crystal, system, functional, remark, "B 1s CLS in the initial-state approximation, relative to B bonded to 3 Cl in an isolated BCl3 molecule [eV]"
bare 4H-SiC(11-20), "B atom (in BCl2; bonded to 2 Cl, and to C of the surface) of reacted BCl3 (split into BCl2 (on C and Si) and Cl (on Si)), areal coverage of 0.93 per square nanometer", r2SCAN ΔSCF on r2SCAN+rVV10 geometries, not checked against measurements; other products may be lower, 0.02